Simulation summary

orthorhombic TiBaO3, -1.5% biaxial strain in the (010) plane by DFT (PBE) -> strain-induced change in total energy 5.907 meV per atom, direction-averaged in-plane stress σ_ip (positive for tension) -4.558 GPa